Simulation summary

Compound & System & Theory & Remark & Result \\
\hline
amorphous indium gallium zinc oxide with an atomic ratio of In:Ga:Zn = 2:3:1 & O atom (bonded to 1 In and 2 Ga; 3.82 Å from the defect) at an O vacancy holding one H (charge +1; as H on metal; the missing O was bonded to 3 In; nearest metals In at 2.0 Å, In at 2.1 Å, In at 2.4 Å, Ga at 3.1 Å and Zn at 3.3 Å) & r²SCAN & such values missed their lab check; a learned potential made the glass; the sign means little, as η is near 1 & NQCC C_Q for ¹⁷O -5.42 MHz; η$_Q$ 0.94 \\
OH on S's site in free-standing monolayer PdS2 (pentagonal) & - & HSE06 & a hybrid suits the metal reservoir poorly; not checked against measurements & formation energy when neutral (from O2 gas, H2 gas and α-S) -0.03 eV \\
amorphous indium gallium zinc oxide with an atomic ratio of In:Ga:Zn = 2:1:2 & O atom (bonded to 1 In, 1 Ga and 1 Zn; 2.78 Å from the defect) at an O vacancy holding two H (charge 0; as two H on metals; the missing O was bonded to 2 In and 1 Zn; nearest metals Zn at 2.0 Å, In at 2.1 Å, Zn at 2.9 Å, In at 3.1 Å and Zn at 3.4 Å) & r²SCAN & not checked against measurements; a learned potential made the glass; includes a lasting rearrangement of the glass; with the core hole its sign may differ & ΔE$_B$(O 1s, initial state) with respect to the pristine-film O average -0.61 eV; change in the atom's initial-state O 1s binding energy on introducing the defect -0.19 eV \\
BPSG oxide with atomic ratios B/Si = 3/14 and P/Si = 2/14 (simulation cell Si$_{28}$B$_6$P$_4$O$_{75}$) & reaction P=O + HCl → P(Cl)-OH of one molecule with one P=O bond, one typical 1.45 Å bond, attacked P center with r_P–O = 1.45/1.56/1.56/1.58 Å, O of P=O coordinated by 1 P & PBE0-D3(BJ) on r2SCAN+rVV10 geometries & not checked against measurements; the glass is a bond-switching model; includes a lasting rearrangement of the glass & energy of the pre-reaction complex relative to the gas-phase molecule and the bare glass -0.41 eV \\